Computed values

r²SCAN predicts that MnCoNi6 (C2/m) has a lattice constant a of 7.812 Å, a lattice constant b of 3.540 Å and a lattice constant c of 7.085 Å.

r²SCAN gives Cu_Ni (9-fold site) in monoclinic Hf2TiPt2Ni2As4 (No. 6) (1 of 6 replaced) a lattice constant a of 6.419 Å, a lattice constant b of 3.838 Å, a lattice constant c of 7.405 Å, a mean distance from the doped site to its 9 nearest neighbours of 2.607 Å and a change in volume per atom of 0.599 %.

r²SCAN gives dolomite-type SrMgC2O6 a lattice constant a of 4.912 Å and a lattice constant c of 16.45 Å.

r²SCAN predicts that Se_P (site 6 of 6) in monoclinic InGa2P3 (No. 6) (1 of 12 replaced) has a lattice constant a of 6.927 Å, a lattice constant b of 3.974 Å, a lattice constant c of 9.785 Å, a mean distance from the doped site to its 4 nearest neighbours of 2.620 Å and a change in volume per atom of 2.017 %.